1. CeSiO4 (cerium(IV) silicate) [I41/amd]: HSEsol calculated smallest direct gap 3.351 eV